[PBEsol] CuPt-ordered Ga0.5In0.5As (11-20) surface (R3m), 4.2 Å film: VBM depth below vacuum = 5.21 eV